Formula  Space group  System  Theory  Largest long-lived d-shell local moment in the paramagnetic state [μB]  Largest unscreened (instantaneous) d-shell local moment [μB]  Quasiparticle mass enhancement factor m*/mb
Ti2Co4GaAl  P4/mmm  P4/mmm order with 33% unlike pairs  PBEsol+DMFT  0.244  1.593  1.466
tetragonal IrTi  -  -  PBEsol+DMFT  0.149  1.572  1.127
CuIr4Ni  P3m1  -  PBEsol+DMFT  0.215  1.065  1.175
Ag3RhSr4  R-3m  -  PBEsol+DMFT  0.022  0.908  1.012